First-principles data

Formula & Symmetry & Functional & Remark & Mixing energy relative to MgB4 and CaB4 in the Pnma structure [meV per atom] \\
\hline
orthorhombic CaMgB8 & Pmn21 & SCAN & doubtful: it includes the strain energy of another functional's geometry & 21.78 \\